Calculated properties

We ran r2SCAN on the Mn_Ru-C_i pair in Ru (P6₃/mmc) (periodic simulation cell of 96 sites) (remark: not checked against measurements; the functionals find different magnetic states; only an order of magnitude, with no vibrational entropy) and found that its log10 of the equilibrium association constant K = [XY]/([X][Y]) in dilute solution at 100 °C (pair and free-solute concentrations per host atom) is 5.0 and its log10 of the equilibrium association constant K = [XY]/([X][Y]) in dilute solution at 400 °C (pair and free-solute concentrations per host atom) is 3.1.